DFT results

At the DFT-r2SCAN level, an O atom (bonded to 3 In and 1 Zn; 3.29 Å from the defect) at an O vacancy holding two H (charge +2; as one H on metal and a hydroxyl; the missing O was bonded to 3 In; nearest metals In at 2.1 Å, In at 2.1 Å, In at 2.3 Å, In at 3.4 Å and In at 3.6 Å) in amorphous In-Zn oxide (In:Zn = 5:1) (remark: not checked against measurements; a learned potential made the glass; includes a lasting rearrangement of the glass; without the cell's charged background, about 0.2 eV higher per unit of positive charge; with the core hole its sign may differ) shows an initial-state O 1s binding-energy shift (relative to its element's mean in the defect-free film) of 0.25 eV and an initial-state O 1s binding-energy shift (relative to the same atom without the defect) of 0.26 eV.
At the DFT-r2SCAN level, an O atom (bonded to 1 In and 2 Ga; 2.96 Å from the defect) at an O vacancy (charge 0; the missing O was bonded to 3 Ga; nearest metals Ga at 1.5 Å, Ga at 1.7 Å, Ga at 2.5 Å, In at 3.0 Å and Ga at 3.3 Å) in In-Ga-O in the amorphous phase (In:Ga at. ratio 1:1) (remark: not checked against measurements; a learned potential made the glass; with the core hole its sign may differ) shows an initial-state O 1s binding-energy shift (relative to its element's mean in the defect-free film) of -0.03 eV and an initial-state O 1s binding-energy shift (relative to the same atom without the defect) of -0.12 eV.
At the DFT-r2SCAN level, an O atom (bonded to 3 Ga; 3.98 Å from the defect) at an O vacancy (charge 0; the missing O was bonded to 2 Ga and 1 Zn; nearest metals Ga at 1.6 Å, Zn at 1.6 Å, Ga at 1.7 Å, Zn at 3.1 Å and In at 3.3 Å) in non-crystalline InGaZnO4 (remark: not checked against measurements; a learned potential made the glass; with the core hole its sign may differ) shows an initial-state O 1s binding-energy shift (relative to its element's mean in the defect-free film) of 0.43 eV and an initial-state O 1s binding-energy shift (relative to the same atom without the defect) of -0.02 eV.
At the DFT-r2SCAN level, an O atom (neighbours Zn at 1.90 Å (which has 4 O), Zn at 2.00 Å (4 O), Zn at 2.00 Å (3 O), In at 2.37 Å (6 O); 3.14 Å from the defect) at interstitial H (charge -1; as H on metal; nearest metals Zn at 1.7 Å, Zn at 1.9 Å, Zn at 2.3 Å, Zn at 2.6 Å and Zn at 3.1 Å) in amorphous In-Zn oxide (In:Zn = 1:5) (remark: not checked against measurements; a learned potential made the glass; usually not the lowest form at this charge; without the cell's charged background, about 0.2 eV higher per unit of positive charge; with the core hole its sign may differ) shows an initial-state O 1s binding-energy shift (relative to its element's mean in the defect-free film) of 0.19 eV and an initial-state O 1s binding-energy shift (relative to the same atom without the defect) of 0.30 eV.
At the DFT-r2SCAN level, an O atom (bonded to 1 In, 1 Ga and 2 Zn; 3.45 Å from the defect) at interstitial H (charge -1; as H on metal; nearest metals Ga at 1.5 Å, Ga at 2.3 Å, Zn at 2.5 Å, Zn at 3.0 Å and Ga at 3.1 Å) in amorphous In-Ga-Zn oxide (In:Ga:Zn = 1:1:4) (remark: not checked against measurements; a learned potential made the glass; usually not the lowest form at this charge; without the cell's charged background, about 0.2 eV higher per unit of positive charge; with the core hole its sign may differ) shows an initial-state O 1s binding-energy shift (relative to its element's mean in the defect-free film) of -0.16 eV and an initial-state O 1s binding-energy shift (relative to the same atom without the defect) of -0.19 eV.
At the DFT-r2SCAN level, an O atom (bonded to 4 In; 3.49 Å from the defect) at interstitial H (charge +1; as a hydroxyl; nearest metals In at 2.5 Å, In at 2.7 Å, Zn at 2.7 Å, In at 2.9 Å and In at 3.1 Å) in amorphous In-Ga-Zn-O (In:Ga:Zn = 10:1:1) (remark: not checked against measurements; a learned potential made the glass; without the cell's charged background, about 0.2 eV higher per unit of positive charge; with the core hole its sign may differ) shows an initial-state O 1s binding-energy shift (relative to its element's mean in the defect-free film) of 0.46 eV and an initial-state O 1s binding-energy shift (relative to the same atom without the defect) of 0.21 eV.
According to DFT-r2SCAN, an O atom (bonded to 2 In and 2 Zn; to 2 In and 1 Zn without the defect; 2.89 Å from the defect) at an O vacancy (charge +2; the missing O was bonded to 2 In and 2 Zn; nearest metals Zn at 2.0 Å, In at 2.4 Å, In at 2.4 Å, Zn at 3.0 Å and Ga at 3.4 Å) in amorphous In-Ga-Zn-O (In:Ga:Zn = 1:1:2) (remark: not checked against measurements; a learned potential made the glass; includes a lasting rearrangement of the glass; without the cell's charged background, about 0.2 eV higher per unit of positive charge; with the core hole its sign may differ) has an initial-state O 1s binding-energy shift (relative to its element's mean in the defect-free film) of 0.20 eV and an initial-state O 1s binding-energy shift (relative to the same atom without the defect) of 0.82 eV.
At the DFT-r2SCAN level, an O atom (bonded to 1 In and 3 Zn; 3.06 Å from the defect) at interstitial H (charge +1; as a hydroxyl; nearest metals Zn at 2.5 Å, Zn at 2.6 Å, Zn at 2.6 Å, Zn at 2.7 Å and Zn at 2.7 Å) in In-Zn-O in the amorphous phase (In:Zn at. ratio 1:1) (remark: not checked against measurements; a learned potential made the glass; the structure isn't a minimum in HSE06; includes a lasting rearrangement of the glass; without the cell's charged background, about 0.2 eV higher per unit of positive charge; with the core hole its sign may differ) shows an initial-state O 1s binding-energy shift (relative to its element's mean in the defect-free film) of 0.46 eV and an initial-state O 1s binding-energy shift (relative to the same atom without the defect) of 0.19 eV.
According to DFT-r2SCAN, an O atom (bonded to 2 In, 1 Ga and 1 Zn; 2.76 Å from the defect) at interstitial H (charge -1; as a hydroxyl; nearest metals Zn at 2.5 Å, Ga at 2.9 Å, In at 2.9 Å, Ga at 2.9 Å and In at 3.0 Å) in amorphous In-Ga-Zn-O (In:Ga:Zn = 3:1:2) (remark: not checked against measurements; a learned potential made the glass; it may ionize in a larger cell; metals trap two of the electrons, and in HSE06 such forms are almost never as stable as charge +1; without the cell's charged background, about 0.2 eV higher per unit of positive charge; with the core hole its sign may differ) has an initial-state O 1s binding-energy shift (relative to its element's mean in the defect-free film) of 0.43 eV and an initial-state O 1s binding-energy shift (relative to the same atom without the defect) of 0.32 eV.
According to DFT-r2SCAN, an O atom (bonded to 1 In, 1 Ga and 1 Zn; 3.77 Å from the defect) at an O vacancy holding one H (charge +1; as H on metal; the missing O was bonded to 2 In, 1 Ga and 1 Zn; nearest metals In at 1.8 Å, Zn at 2.2 Å, Ga at 2.2 Å, In at 2.5 Å and Zn at 3.4 Å) in amorphous In-Ga-Zn-O (In:Ga:Zn = 1:3:6) (remark: not checked against measurements; a learned potential made the glass; includes a lasting rearrangement of the glass; without the cell's charged background, about 0.2 eV higher per unit of positive charge; with the core hole its sign may differ) has an initial-state O 1s binding-energy shift (relative to its element's mean in the defect-free film) of -0.18 eV and an initial-state O 1s binding-energy shift (relative to the same atom without the defect) of 0.12 eV.
At the DFT-r2SCAN level, an O atom (bonded to 4 In; 2.88 Å from the defect) at an O vacancy holding one H (charge +1; as H on metal; the missing O was bonded to 3 In; nearest metals In at 2.3 Å, In at 2.7 Å, In at 2.8 Å, In at 2.8 Å and In at 3.6 Å) in non-crystalline In2O3 (remark: not checked against measurements; a learned potential made the glass; without the cell's charged background, about 0.2 eV higher per unit of positive charge; with the core hole its sign may differ) shows an initial-state O 1s binding-energy shift (relative to its element's mean in the defect-free film) of -0.02 eV and an initial-state O 1s binding-energy shift (relative to the same atom without the defect) of 0.17 eV.
According to DFT-r2SCAN, an O atom (bonded to 4 In; 3.51 Å from the defect) at interstitial H (charge -1; as a hydroxyl; nearest metals In at 2.6 Å, Ga at 2.6 Å, In at 2.8 Å, In at 2.8 Å and In at 3.1 Å) in In-Ga-O in the amorphous phase (In:Ga at. ratio 3:1) (remark: not checked against measurements; a learned potential made the glass; it may ionize in a larger cell; metals trap two of the electrons, and in HSE06 such forms are almost never as stable as charge +1; includes a lasting rearrangement of the glass; without the cell's charged background, about 0.2 eV higher per unit of positive charge; with the core hole its sign may differ) has an initial-state O 1s binding-energy shift (relative to its element's mean in the defect-free film) of -0.08 eV and an initial-state O 1s binding-energy shift (relative to the same atom without the defect) of 0.15 eV.
At the DFT-r2SCAN level, an O atom (bonded to 1 In and 2 Ga; to 1 In and 3 Ga without the defect; 2.50 Å from the defect) at interstitial H (charge -1; as H on metal; nearest metals Ga at 1.5 Å, Ga at 1.9 Å, Ga at 3.1 Å, Ga at 3.6 Å and In at 3.8 Å) in amorphous In-Ga-Zn-O (In:Ga:Zn = 2:3:1) (remark: not checked against measurements; a learned potential made the glass; usually not the lowest form at this charge; includes a lasting rearrangement of the glass; without the cell's charged background, about 0.2 eV higher per unit of positive charge; with the core hole its sign may differ) shows an initial-state O 1s binding-energy shift (relative to its element's mean in the defect-free film) of -0.03 eV and an initial-state O 1s binding-energy shift (relative to the same atom without the defect) of 0.23 eV.
At the DFT-r2SCAN level, an O atom (bonded to 3 Ga; 3.35 Å from the defect) at an O vacancy (charge 0; the missing O was bonded to 3 Ga; nearest metals Ga at 1.7 Å, Ga at 1.9 Å, Ga at 3.1 Å, Ga at 3.2 Å and Ga at 3.7 Å) in amorphous Ga2O3 (remark: not checked against measurements; a learned potential made the glass; includes a lasting rearrangement of the glass; with the core hole its sign may differ) shows an initial-state O 1s binding-energy shift (relative to its element's mean in the defect-free film) of 0.15 eV and an initial-state O 1s binding-energy shift (relative to the same atom without the defect) of -0.10 eV.
According to DFT-r2SCAN, an O atom (bonded to 3 Ga; 2.51 Å from the defect) at interstitial H (charge -1; as a hydroxyl; nearest metals Zn at 2.4 Å, Ga at 2.4 Å, Ga at 2.9 Å, Ga at 3.1 Å and Ga at 3.6 Å) in Ga-Zn-O in the amorphous phase (Ga:Zn at. ratio 5:1) (remark: not checked against measurements; a learned potential made the glass; metals trap two of the electrons, and in HSE06 such forms are almost never as stable as charge +1; includes a lasting rearrangement of the glass; without the cell's charged background, about 0.2 eV higher per unit of positive charge; with the core hole its sign may differ) has an initial-state O 1s binding-energy shift (relative to its element's mean in the defect-free film) of -0.03 eV and an initial-state O 1s binding-energy shift (relative to the same atom without the defect) of 0.54 eV.
At the DFT-r2SCAN level, an O atom (bonded to 3 Zn; to 1 Ga and 2 Zn without the defect; 2.70 Å from the defect) at an O vacancy (charge +2; the missing O was bonded to 1 In, 1 Ga and 1 Zn; nearest metals In at 2.2 Å, Ga at 2.5 Å, Zn at 2.7 Å, Zn at 3.0 Å and Ga at 3.8 Å) in amorphous In-Ga-Zn-O (In:Ga:Zn = 1:3:2) (remark: not checked against measurements; a learned potential made the glass; includes a lasting rearrangement of the glass; without the cell's charged background, about 0.2 eV higher per unit of positive charge; with the core hole its sign may differ) shows an initial-state O 1s binding-energy shift (relative to its element's mean in the defect-free film) of -0.67 eV and an initial-state O 1s binding-energy shift (relative to the same atom without the defect) of -0.47 eV.